Computed values

Formula; Symmetry; System; Functional; Remark; Formation energy E_f [eV]
In2Ga3Al3N8; Cm; neutral Al-on-Ga antisite (site 2 of 3), 32-atom cell, from the pure elements; DFT-HSE06; doubtful: it includes the strain energy of another functional's geometry; -1.83
Ta5Mo3; P4/mmm, tetragonal; neutral Mo_Ta (site 3 of 3), Mo-rich case, periodic cell with 32 atoms; MACE-MPA-0 (machine-learned potential); -; -0.22
SnSi2Ge3; P-4m2, tetragonal; neutral Vac_Si (site 2 of 2), 24-atom supercell, elemental reference states; rMS-RPBEl; doubtful: it includes the strain energy of another functional's geometry; 1.44
AlB2PAs2; Imm2, orthorhombic; neutral P_As, 30-atom supercell, elemental reference states; SCAN+rVV10; doubtful: it includes the strain energy of another functional's geometry; -0.44
Co2AlGe; Fm-3m, cubic; neutral Al_Co, 32-atom supercell, elemental reference states; DFT-HSE06; doubtful: it includes the strain energy of another functional's geometry; 1.97
Nb2W3Mo2; R-3m; neutral W-on-Nb antisite, 28-atom cell, from the pure elements; rev-vdW-DF2; doubtful: it includes the strain energy of another functional's geometry; 0.22
Mg2HfPd9; P4/mmm; neutral Pd-on-Mg antisite, 48-atom cell, from the pure elements; BEEF-vdW; doubtful: it includes the strain energy of another functional's geometry; 1.64
In3AlAs2Sb2; P1, triclinic; neutral Vac_As (next to 2 Al and 2 In), 32-atom supercell, elemental reference states; PET-OMat-S (machine-learned potential); -; 2.44
Ba5Ga2Sb; Fmmm, orthorhombic; neutral Vac_Ba (site 1 of 3), 32-atom supercell, elemental reference states; DFT (LDA); doubtful: it includes the strain energy of another functional's geometry; 1.51
Ag4CuIn; P4/mmm, tetragonal; neutral Vac_Cu, 24-atom supercell, elemental reference states; DFT-HSE06; doubtful: it includes the strain energy of another functional's geometry; 0.47
Cd3Hg2Zn3S8; P3m1, trigonal; neutral Cd_i, 48-atom supercell, elemental reference states; DFT-PBEsol; -; 1.48
HfCoSn; P-62c; neutral Sn-on-Co antisite (10-fold site), 36-atom cell, from the pure elements; MS-PBEl; doubtful: it includes the strain energy of another functional's geometry; 1.78